DFT results

[r²SCAN, with HSE06's ε∞] La3VO6 (Cmc2_1, No. 36): highest Γ-point phonon frequency including LO–TO splitting = 659 cm-1
[r²SCAN, with HSE06's ε∞] M-type GdTaO4 (C2/c): highest Γ-point phonon frequency including LO–TO splitting = 832 cm-1
[r²SCAN+U, with HSE06's ε∞] ZnNiSi2O6 (C2/c, No. 15): highest Γ-point phonon frequency including LO–TO splitting = 1129 cm-1
[r²SCAN, with HSE06's ε∞] inverse trirutile Cr2WO6 (P42/mnm): highest Γ-point phonon frequency including LO–TO splitting = 848 cm-1
[r²SCAN, with HSE06's ε∞] CaMnO3 (Pnma): highest Γ-point phonon frequency including LO–TO splitting = 795 cm-1
[r2SCAN] TiW2O8 (C2/m, No. 12): highest Γ-point phonon frequency including LO–TO splitting = 1035 cm-1
[r²SCAN, with HSE06's ε∞] Be15FeO16 (Cm, No. 8): highest Γ-point phonon frequency including LO–TO splitting = 1080 cm-1
[r²SCAN, with HSE06's ε∞] Bi3FeO6 (Cmc21): highest Γ-point phonon frequency including LO–TO splitting = 673 cm-1